DFT results

| formula | space group | theory | result |
|---|---|---|---|
| CeTa2O6 | C2/m | PBE | largest site-resolved magnetic moment 0.88 μ_B; saturation magnetisation μ_0M_s 0.09 T; magnitude of the spin polarization at the Fermi level 80 %; magnetic energy difference ΔE = E_other − E_FM (lowest-energy other order) 0.0 meV per magnetic atom |
| CsKCo2O5 | R-3m | r2SCAN+U | largest site-resolved magnetic moment 2.75 μ_B; saturation magnetisation μ_0M_s 0.00 T; magnetic energy difference ΔE = E_other − E_FM (lowest-energy other order) -460 meV per magnetic atom |